Simulation summary

Crystal  Case  Theory  Remark  Transition-state energy relative to that on the clean surface, both referenced to the gas phase [eV]
the reaction CH3OH* → CH3* + OH* on Ru(0001) precovered with 2.0 CH2CHCHCH2 per nm²  1.02 nm² cell  r2SCAN+rVV10//rev-vdW-DF2  the same calculation in rev-vdW-DF2 missed its lab check on clean surfaces' barriers; a structure isn't fully relaxed; a lower path, on which other bonds change too, may exist; it binds differently on the clean surface  -0.40
reaction MoCp2Cl2* → Mo(cyclo[CCHCHCHCH])CpCl2* + H* on Mo(110) precovered with 1.7 (Cp) per nm²  1.75 nm² cell  optB88-vdW//rev-vdW-DF2  the same calculation in rev-vdW-DF2 missed its lab check on clean surfaces' barriers; the barrier may be too low, as DFT didn't follow the whole path  0.15